{"compound": "gaseous Ta(NEtMe)", "system": "name: (ethylmethylamido)tantalum", "method": "ωB97M-V//ωB97X-D3(BJ)", "proportion of Ta 5d character in the extra electron's orbital in the optimised anion structure [%]": 98, "RMS radius of the excess-electron orbital in the relaxed anion [Å]": 1.5}
{"compound": "gaseous Ta(NtBu)(NEtMe)2", "system": "name: (tert-butylimido)bis(ethylmethylamido)tantalum", "method": "ωB97M-V//ωB97X-D3(BJ)", "proportion of Ta 5d character in the extra electron's orbital in the optimised anion structure [%]": 60, "proportion of Ta 6s character in the extra electron's orbital in the optimised anion structure [%]": 33, "RMS radius of the excess-electron orbital in the relaxed anion [Å]": 2.0}
{"compound": "gaseous TaO(OH)2", "system": "name: dihydroxooxotantalum", "method": "ωB97M-V//ωB97X-D3(BJ)", "proportion of Ta 5d character in the extra electron's orbital in the optimised anion structure [%]": 48, "proportion of Ta 6s character in the extra electron's orbital in the optimised anion structure [%]": 46, "RMS radius of the excess-electron orbital in the relaxed anion [Å]": 1.9}
{"compound": "gaseous TaO(OMe)", "system": "name: methoxooxotantalum", "method": "ωB97M-V//ωB97X-D3(BJ)", "proportion of Ta 5d character in the extra electron's orbital in the optimised anion structure [%]": 78, "proportion of Ta 6s character in the extra electron's orbital in the optimised anion structure [%]": 10, "proportion of O 2p character in the extra electron's orbital in the optimised anion structure [%]": 5, "residual weight of the relaxed anion's extra-electron orbital after projecting out the occupied free-atom shells [%]": 7, "RMS radius of the excess-electron orbital in the relaxed anion [Å]": 1.6}